Calculated properties

crystal & symmetry & method & calculated VBM–CBM gap [eV] \\
\hline
Ga3AlSeTeS4 & Cm & HSE & 0.5 \\